MgCd₅Te₆ (P2), Bi dopant on a Cd site (Bi(Cd)) (site 3 of 3), 1 of 10 replaced | DFT-PBEsol (remark: doubtful) | ΔE_sub 1.77 eV
Ti2NbZn (P4/mmm), Ta substituting for Nb, 1 in 8 | PET-OMat-S (machine-learned potential) | ΔE_sub 0.16 eV